Calculated properties

1. GaNiTa (P-62m), +2% biaxial strain parallel to (0001): DFT-LDA electronic density of states near the Fermi level (within about 0.2 eV) 0.546 states/eV per atom
2. InBa (I4/mmm): HSE06 hybrid DFT calculated band gap 0.0 eV
3. Zn3SnSe4 (I-42m): EV93 calculated band gap 0.9 eV
4. FeCe2Ge4 (Amm2): PET-OMat-S (machine-learned potential) (remark: without LO-TO splitting) highest phonon wavenumber at q = 0 (without LO–TO splitting) 286 cm⁻¹